| Crystal | Space group | Functional | Result |
|---|---|---|---|
| Mo3Te2Se2S2 | No. 156 | r2SCAN+rVV10 | formation energy -0.62 eV per atom |
| MgCdS2 | R3m | r2SCAN | shear modulus 18.9 GPa; Young's modulus 51.2 GPa; Poisson ratio 0.36; density 3.47 g/cm³; hydrostatic bulk modulus 59.8 GPa; universal anisotropy index 1.3 |
| Cu6Ba2P3 | No. 189 | r2SCAN | wavelength (dip in reflectance) 520 nm; reflectance (dip in reflectance) 39 % |
| Mg4Ag3In2 | C2/m | r2SCAN | interband ε2 (0.5 eV) 106; interband ε2 (0.75 eV) 73; interband ε2 (1 eV) 55; interband ε2 (1.25 eV) 39; interband ε2 (1.5 eV) 28; interband ε2 (2 eV) 17 |
| Ru2MnZr | No. 123 | r2SCAN | mean Bader charge (Zr) 1.58 e; mean Bader charge (Mn) 0.60 e; mean Bader charge (Ru) -1.09 e |
| Au2Sc2Ca | No. 127 | r2SCAN | reflectance (450 nm) 41 %; reflectance (550 nm) 56 %; reflectance (633 nm) 62 %; reflectance (650 nm) 63 % |
| C8H18Cl6N10P6 | No. 2 | r2SCAN+rVV10 | energy above hull 158 meV/atom; cohesive energy 4.13 eV/atom; density 1.97 g/cm³ |
| TiIr2Al3 | Pmc21 | r2SCAN | colour CIELAB (L*) 75; colour CIELAB (a*) 1; colour CIELAB (b*) 0.00; colour CIELAB (C*) 1 |